Simulation summary

The (0001) surface of SnGe (R-3m) (7.1 Å film, hydrogen-capped) was studied in PBEsol, where its z_max − z_min of the non-H nuclei in the slab equals 4.125 Å and its shortest distance between non-H atoms equals 2.448 Å.

3C-SiC (F-43m) was studied in PBE, where its unit-cell edge length a equals 4.378 Å, its density equals 3.174 g/cm3, its avg. NN distance r_NN equals 1.896 Å and its shortest distance between non-H atoms equals 1.896 Å. Experimentally, it has a = 4.36 Å (3C, 300 K) and a density of 3.21 g/cm³ (β, cubic, theoretical).

Within r2SCAN+D3(BJ), the (11-20) surface of NaSnN (P63mc) (10.0 Å film) (remark: doubtful: it includes the strain energy of another functional's geometry) is found to have a γ_surf of 1.1 J/m^2.

the TiW4(0001) surface (#166) (13.8 Å thick layer) was studied in WC, where its average DOS within approximately ±0.2 eV of the Fermi level equals 0.683 states/eV per atom.